Calculated properties

Compound, Space group, Functional, Formation energy per atom [eV per atom]
BaGa3Sn, "I4mm, #107", r2SCAN+rVV10, -0.49
Na2Mn3O7, "P-1, #2", r2SCAN+U, -1.95
ScAl3N4, "Cm, #8", r²SCAN, -1.59
Y5Ir19P12, "P-62m, #189", r²SCAN, -0.89